Calculated properties

At the LDA on r2SCAN+rVV10 geometries level, a Pca2_1 Hf$_{0.5}$Zr$_{0.5}$O$_2$(111) ferroelectric capacitor with Ir(111) electrodes under short-circuit boundary conditions (6 cation planes thick, ordered alloy, fcc Ir strained to fit the film, abrupt single-domain model, polarization counted from cubic fluorite, with 1/2 O removed and 1/2 N added for each outermost cation at its top interface, polarized away from the top interface) (remark: the same calculation in HSE06 missed its lab check) shows a φ$_{Bn}$ at the interface where P points from the electrode into the film of 1.66 eV, an electron barrier height for polarization directed toward the interface of 1.91 eV, an E$_F$ − E$_V$ at the interface that the polarisation points away from of 2.31 eV and a hole barrier Φ$_h$ at the interface with positive bound polarization charge of 2.06 eV. According to GGA-PBEsol, the solute Ru on the (110) surface of W (Im-3m) (unreconstructed, with the step along [1-11], on the vicinal (5 4 -1) surface with terraces 11.6 Å wide, one Ru per 8.2 Å of step, with Ru attached to the step as an adatom) (remark: converged only to about 0.04 eV) has a work function change relative to the clean surface of -0.06 eV. According to r2SCAN+rVV10, the ligand transfer F* + SiHCl(CH3)2 → H* + SiFCl(CH3)2, which hands H to a top Ga atom (originally bonded to 5 F) on GaF$_3$(01$\bar{1}$2) (5-fold-coordinated site) (2.01 nm² cell) has an interatomic H-Ga distance in the activated complex (bond made by the reaction) of 1.71 Å, an interatomic Si-F distance in the activated complex (bond made by the reaction) of 2.12 Å, a Si-H separation at the saddle point (bond broken in the reaction) of 1.67 Å, a F-Ga separation at the saddle point (bond broken in the reaction) of 2.04 Å and a lower bound on the imaginary frequency of the transition state of 121 cm-1. According to PBEsol on r2SCAN geometries, interstitially incorporated Y in amorphous Ti$_{47}$N$_{33}$O$_{20}$ (relaxed from the largest voids, mean over sites) (remark: the same calculation in r2SCAN missed its lab check; a learned potential made the glass; other atoms move most in some hops; single hops understate the barrier to diffusion) has a migration barrier of the lowest-energy single hop, relative to its starting site of 1.83 eV and a solution energy at the saddle point of the lowest-barrier hop, relative to bulk Y of 0.14 eV. At the PW6B95-D3(BJ)//ωB97X-D3(BJ) level, the gas-phase abstraction Ni(Me-amd)2 + CH3 → Ni(CH3NC(CH3)NCH2)(Me-amd) + CH4 (Me-amd: N,N'-dimethylacetamidinate) (remark: the same calculation in ωB97M-V missed its lab check on activation energies) shows a H(TS) − H(separated reactants) at 298 K on the doublet (S = 1/2) surface of 15.2 kJ/mol. At the HSE level, Y on Zr's site in ZrSiO4 (I41/amd) (net spin 2 μB at charge +1 and 1 μB at charge 0) (remark: such values missed their lab check) shows an effective mode energy in charge state +1, one-dimensional +1/0 configuration coordinate of 32 meV, a relaxation energy in charge state 0, from the equilibrium geometry of charge state +1 of 1.31 eV, a Huang–Rhys factor for lattice relaxation after the charge-state change +1 → 0, evaluated in charge state 0 of 27, an effective mode energy in charge state 0, one-dimensional +1/0 configuration coordinate of 42 meV and a photoluminescence linewidth at 0 K for recombination of a conduction-band electron with the defect in charge state +1 of 0.67 eV. At the ωB97M-V/C-PCM//B3LYP-D4 level, the aqueous cleavage of the Si-O bond of Si(OH)2-O in the ring Si(OH)2O(SiH2O)4 (a cluster model of SiO2) by F⁻ with NH4⁺ (3 further explicit waters, etchant at 1 mol/L, its parts already together, associative path) (remark: this method missed its lab check) shows a free energy of activation ΔG$_{act}$ (25 °C, max. rise from reactants or any prior minimum) of 55.8 kJ/mol and a base-10 logarithm of the per-bond Eyring rate in s⁻¹ at 25 °C and a pre-associated etchant concentration of 1 mol L⁻¹ of 3.0. At the r²SCAN level, an O atom (bonded to 1 In and 3 Ga; 2.41 Å from the defect) at an O vacancy (charge +2; the missing O was bonded to 1 In and 2 Ga; nearest metals Ga at 2.1 Å, Ga at 2.2 Å, In at 2.8 Å, In at 3.4 Å and In at 3.5 Å) in amorphous oxide with a metal composition of In:Ga:Zn = 3:1:1 (remark: such values missed their lab check; a learned potential made the glass) shows a C_Q (e²qQ/h) of ¹⁷O of -3.30 MHz and an asymmetry parameter of the nuclear quadrupole interaction of 0.61. At the ωB97X-D3(BJ) level, gaseous As(NEt2)2(OH)⁺ (doublet, cation of: bis(diethylamino)(hydroxy)arsine) shows a zero-point energy correction of 8.012 eV. At the RPBE//rev-vdW-DF2 level, the reaction O2* → 2 O* on Si/Ti-terminated C54-TiSi2(131) (axes a < b < c) (remark: it probably has a faster way to split; no saddle, as the path falls straight to the products) shows a proposed-path barrier height above the adsorbed initial state of 0.09 eV and a highest energy on the proposed pathway, relative to the vapor-phase reactant of -2.41 eV. At the HSE level, Pt on S's site in free-standing monolayer 1T-HfS2 shows a preferred charge state when the Fermi level lies at the middle of the band gap of 0.00 e, a highest accessible stable charge state q of 2 e and a minimum stable defect charge q$_{min}$ of 0.00 e. At the HSE level, the vacancy–Ca complex (V$_\text{O}$–Ca$_\text{Al}$) in alpha-aluminium oxide (in its lowest form at each charge) (remark: not checked against measurements) shows a relaxation volume of the defect with charge -1, electron chemical potential at the VBM of 9.7 Å3, an Ω$_{rel}$ for q = -1 with E$_F$ at the conduction-band minimum of 1.4 Å3, a strain derivative of the defect formation energy, dE_f/dε, for biaxial tension in the (001) plane, q = -1, E$_F$ at the VBM of -388 meV/%, a rate of change of the formation energy with uniaxial-stress tensile strain along [100], q = -1, Fermi energy at the valence band edge, lowest value over orientations of -138 meV/% and a max ∂E$_{form}$/∂ε for [100] uniaxial stress, tension positive, maximum taken over orientations, charge state q = -1, ε$_F$ = VBM of -132 meV/%. According to r²SCAN, interstitial Ag at the perfect screw dislocation in elemental silicon (Si) (Fd$\bar{3}$m, cubic) (Burgers vector 1/2⟨110⟩, line along ⟨110⟩, core structure: glide set, reconstructed with a double period, one defect per 15.4 Å of line) has a shortest interatomic distance from Ag in the bulk crystal (charge state +1) of 2.50 Å and a Löwdin atomic charge on Ag in the bulk (q = +1) of 0.88 e. At the r²SCAN level, Ge at an interstitial site (Ge$_\text{i}$) in niobium mononitride (NbN) (P$\bar{6}$m2, hexagonal) (remark: not checked against measurements; it pushes an atom of N off its site) shows a solution energy of Ge relative to bulk Ge of 9.66 eV. According to HSE, the W–Al complex (W$_\text{Hf}$–Al$_\text{Zr}$) in hafnium zirconate (HfZrO$_4$) (Pc, monoclinic) (polar orthorhombic phase, Hf and Zr in alternate (001) planes, charge -3, spin 1, about C1 symmetry, nucleus: Zr with 7 O at 2.06 to 2.45 Å and 1 W at 2.77 Å, 2.77 Å from the atom with the most spin) (remark: hardly checked against measurements for such a metal; the isotropic part is numerically unsure by about 3 MHz; the isotropic part lacks core polarization) has a ⁹¹Zr hyperfine interaction tensor eigenvalue closest to zero of -0.24 MHz, a ⁹¹Zr hyperfine interaction tensor eigenvalue of second-largest magnitude of 2.46 MHz and a largest-magnitude principal value of the ⁹¹Zr hyperfine tensor of 6.47 MHz. At the r2SCAN ΔSCF on r2SCAN+rVV10 geometries level, an N atom (bonded to 2 C and Si) of intact adsorbed SiH(NMe2)3 on bare, distorted (100) surface of cubic TaN (coverage 0.65 per nm²) (remark: not checked against measurements; the thin slab distorts; the surface is metastable, as it has a lower form; the slab is probably too thin, so it may be 0.4 eV off; the hole is probably overscreened in this small cell) shows a ΔBE(N 1s) vs. N bonded to 2 C and Si in SiH(NMe2)3(g) (adsorbate-free surface work function added) of -1.03 eV and a final-state (screening) part of the N 1s shift (relative to N bonded to 2 C and Si in gaseous SiH(NMe2)3, after adding the adsorbate-free surface's work function) of -1.61 eV. According to RPBE, Ta diffusion along the (21-31) twin boundary in hcp Ru (remark: the same calculation in r2SCAN missed its lab check; may depend on the cell's width) has an activation energy difference relative to bulk diffusion, along the easiest direction of -1.63 eV and a segregation-corrected activation energy difference, Q$_{gb}$ + E$_{seg}$ − Q$_{bulk}$ (easiest direction) of -2.17 eV. At the r²SCAN level, a Zn atom (bonded to 5 O; to 4 O without the defect; 2.49 Å from the defect) at interstitial H (charge -1; as a hydroxyl; nearest metals Zn at 2.5 Å, Zn at 2.5 Å, In at 2.7 Å, Ga at 2.7 Å and Zn at 3.2 Å) in amorphous oxide with a metal composition of In:Ga:Zn = 2:1:3 (remark: not checked against measurements; a learned potential made the glass; it may ionize in a larger cell; metals trap two of the electrons, and in HSE06 such forms are almost never as stable as charge +1; without the cell's charged background, about 0.2 eV higher per unit of positive charge; with the core hole its sign may differ) shows an initial-state Zn 1s core-level binding energy shift relative to the Zn average in the defect-free film of -0.36 eV and a defect-induced initial-state shift in the Zn 1s binding energy of the same atom of -0.07 eV. At the HSE level, a Sc-for-Si substitution (Sc$_\text{Si}$) in 3C-carborundum (F$\bar{4}$3m, cubic) (in its lowest form at each charge) (remark: not checked against measurements) shows an algebraically smallest eigenvalue of P$_{ij}$, the elastic dipole tensor, in the 0 charge state (positive if the crystal expands) of 13.3 eV, an intermediate eigenvalue of the elastic dipole tensor in charge state 0 (positive for lattice expansion) of 13.9 eV and a largest principal value of the elastic dipole tensor in charge state 0 (positive for lattice expansion) of 13.9 eV. At the r²SCAN level, B3-type AlN with cation-site occupancies of 8.33% Ga and 8.33% Gd (stress-free, one quasi-random Al40Ga4Gd4N48 cell) (remark: not checked against measurements) shows a total energy difference with respect to the wurtzite phase of 49.2 meV per formula unit. At the CCSD(T)//ωB97X-D3(BJ) level, gaseous SeCl(OSiMe3) (name: chloro(trimethylsiloxo)selenium) (remark: not checked against measurements) shows a vertical ionization potential of 8.67 eV, an adiabatic ionization energy of 8.25 eV, an EA_v of 0.08 eV, an adiabatic EA of 1.81 eV and a vertical detachment energy of the anion of 3.55 eV. At the r²SCAN level, an O atom (bonded to 3 Ga; 2.92 Å from the defect) at an O vacancy holding one H (charge +1; as H on metal; the missing O was bonded to 2 Ga and 1 Zn; nearest metals Ga at 1.8 Å, Zn at 2.1 Å, Ga at 2.7 Å, Ga at 3.6 Å and Ga at 3.6 Å) in amorphous Ga-Zn-O with Ga:Zn = 2:1 (remark: such values missed their lab check; a learned potential made the glass) shows a C_Q (e²qQ/h) of ¹⁷O of 5.98 MHz and an asymmetry parameter of the nuclear quadrupole interaction of 0.16. According to r2SCAN on r2SCAN+rVV10 geometries, one H2 molecule in GeO$_2$ (amorphous) (at one cell's bottleneck, in a ring of 9 Ge and 9 O atoms, centred 2 Å from the nearest atom of the undisturbed glass, closest contact H to O 2.09 Å) (remark: not checked against measurements; a learned potential made the glass) has a gas permeation barrier, taken as the maximum insertion energy along the easiest path through the glass with respect to the free gas of 0.64 eV and an energy barrier for diffusion along the easiest path through the glass (highest point minus lowest-energy site) of 0.70 eV. According to PBE0-D3(BJ)//ωB97X-D3(BJ), the gas-phase protolysis MoCp2Cl2 + N2H4 → Mo(NH2NH)Cp2Cl + HCl (remark: the same calculation in ωB97M-V missed its lab check on activation energies) has an enthalpy of the singlet transition state for step 2 of 2 relative to the separated reactants at 298 K of 39.0 kJ/mol. According to rev-vdW-DF2, the N in-diffusion saddle point for the Si termination of PtSi(011) (axes b < a < c, 1.3 N atoms/nm², between its most stable site up to 2.37 Å deep and that 2.37 to 4.73 Å deep) has a height h of N above the top atoms of the bare surface of -4.25 Å, a r(N–nearest Si) of 1.71 Å, a r(N–nearest Pt) of 2.08 Å and a partial charge on N from Bader analysis of -1.81 e. At the r2SCAN+rVV10//rev-vdW-DF2 level, SiI2CH3 adsorbed on Mo/Si-terminated tetragonal MoSi2(110) (remark: the same calculation in rev-vdW-DF2 missed its lab check) shows a ΔE$_{form}$ (ref. CH$_4$(g), SiH$_4$(g), HI(g), H$_2$(g)) of -3.76 eV. At the PBE0-D3(BJ)/SMD//B3LYP-D4 level, the aqueous reaction HF + SiH2(OH)2 → SiHF(OH)2 + H2 (undissociated molecules at 1 mol/L in pure water, no explicit solvent) (remark: checked against only a few measurements; the continuum hydrates HF too weakly) shows a reaction free energy at 25 °C of -118.6 kJ/mol. At the rev-vdW-DF2 level, the elementary step SiH$_2$Cl$_2$* → SiH$_2$Cl* + Cl* on the Si termination of Mo$_3$Si(110) at 14.8 nm⁻² F precoverage (1.35 nm² cell) (remark: this method missed its lab check on clean surfaces' barriers; the layer has a lower arrangement that the search missed; the surface itself rearranges; counts from the reactant's rearranged layer; the top may be too high, as its layer is in a higher form than the reactant's; may include a further rebuilding of the surface; it binds differently on the clean surface) shows a TS energy shift, covered minus clean surface, gas-referenced of 3.27 eV. At the HSE06 ΔSCF level, a Ge atom (bonded to 1 H at 1.67 Å, 2 Si at 2.37 Å and 1 Ge at 2.41 Å; bonded to the added H; 5.9 Å into the Si0.75Ge0.25 from the interface) at interstitial H (charge +1; 6.8 Å into the Si0.75Ge0.25 from the interface) in a stack of SiO$_2$/strained-Si$_{0.75}$Ge$_{0.25}$(001) (in-plane lattice constant of Si) (remark: atoms' shifts narrowly missed their lab check; one small model of the interface; the alloy is an ordered stand-in) shows a Ge 2p core-level shift relative to the same atom in the defect-free structure of 1.06 eV. At the r²SCAN level, cleavage through a sheet of P on N sites in the (10-10) plane of gallium(III) nitride (GaN) (P6$_3$mc, hexagonal) (wurtzite structure, 1.51 P per nm² or 1 per 4 primitive cells of the plane, neutral cell, cut between atomic planes 1.84 Å apart, with Ga and N outermost on both sides, with P on the relaxed surface after cleaving) shows a q$_{Bader}$(P) of -0.86 e, a nearest P–Ga separation of 2.22 Å and a z(P) − z(topmost host atom) of 0.81 Å. At the r2SCAN on HSE06 geometries level, Ba on Hf's site next to C on O's site in monoclinic HfO2 (P21/c) (charge +1, spin 1/2, on the O site with 3 Hf at a mean 2.08 Å, about C1 symmetry, nucleus: Ba with 8 O at 2.37 to 3.33 Å, part of the defect, 3.08 Å from the atom with the most spin) (remark: this charge is never the stable one; the isotropic part lacks core polarization) shows an isotropic ¹³⁷Ba hyperfine coupling a of 10.5 MHz and an anisotropic ¹³⁷Ba hyperfine parameter b (A∥ = a + 2b) of 6.20 MHz. According to rev-vdW-DF2, the elementary step HCOOH* → CHOH* + O* on Cl-covered Mo(321) with 7.2 preadsorbed Cl atoms per nm² (1.11 nm² cell) (remark: this method missed its lab check on clean surfaces' barriers; the layer rearranges into a higher form than its reference, and a lower one may exist; any barrier to entering the layer is left out) has a transition-state energy relative to the gas-phase reactant of -0.73 eV.